Within optB88-vdW//rev-vdW-DF2, the reaction SiClCH3* → SiCH3* + Cl* on Co/Si-terminated CoSi(100) (remark: the same calculation in rev-vdW-DF2 missed its lab check) is found to have a reaction barrier measured from the adsorbed reactant of 0.15 eV.